Simulation summary

r2SCAN meta-GGA predicts that CoNi5As (P4/mmm) has a states at the Fermi level per eV per atom of its element (Co 3d) of 0.86, a states at the Fermi level per eV per atom of its element (Ni 3d) of 0.54, a states at the Fermi level per eV per atom of its element (As 4s) of 0.034 and a states at the Fermi level per eV per atom of its element (As 4p) of 0.18. r2SCAN meta-GGA gives LaZn3P3 (P63/m) an electron density of states mass of 1.1 m_e, an effective density of conduction states at 300 K of 3e+19 per cm³, a distance to the next conduction band of 0.18 eV, a hole mass of 0.32 m_e, a hole density of states mass of 0.38 m_e and an effective density of valence states at 300 K of 5.9e+18 per cm³. r2SCAN meta-GGA predicts that ScRuAl4 (Pmma) has a states at the Fermi level per eV per atom of its element (Sc 3d) of 0.44, a states at the Fermi level per eV per atom of its element (Ru 4d) of 0.43 and a states at the Fermi level per eV per atom of its element (Al 3p) of 0.21. r2SCAN meta-GGA gives Ti3Cu4Si6 (I4/mmm) a mean Bader basin volume (Ti) of 10.2 Å³, a mean Bader basin volume (Cu) of 12.2 Å³ and a mean Bader basin volume (Si) of 15.9 Å³. r2SCAN meta-GGA predicts that YPuO4 (P4/mmm) has a volume of 12 Å³/atom. r2SCAN+rVV10 predicts that V2SiTe4 (P21/c) has a mean electron effective mass of 2.10 m_e. r2SCAN+rVV10 predicts that TlReO2F4 (P-421m) has a gap slope with pressure of -161 meV/GPa, a calculated gap slope with log volume of 1.34 eV, a calculated least direct gap slope with log volume of 0.91 eV and a hydrostatic bulk modulus of 8.3 GPa. r2SCAN meta-GGA gives PrHo3S6 (P21/m) a bulk over shear modulus of 2.09, a longitudinal sound speed of 4.70 km/s, a transverse sound speed of 2.54 km/s, a mean sound speed of 2.83 km/s, a Debye temperature of 294 K and a minimum lattice thermal conductivity of 0.66 W/(m K). r2SCAN meta-GGA predicts that Sc3MnC3 (Cmcm) has a states at the Fermi level of 0.56 per eV per atom. r2SCAN+U+rVV10 predicts that Rb2WBr5Cl (Fmm2) has a calculated band gap of 1.5 eV. r2SCAN+rVV10 predicts that KAg3TiS4 (P-43m) has a nearest neighbours (Ti–S) of 2.29 Å, a nearest neighbours (Ag–S) of 2.55 Å and a nearest neighbours (K–S) of 3.01 Å. r2SCAN meta-GGA gives MoPdPt (Pmmn) a mean Bader charge (Mo) of 0.99 e, a mean Bader charge (Pd) of -0.39 e and a mean Bader charge (Pt) of -0.60 e.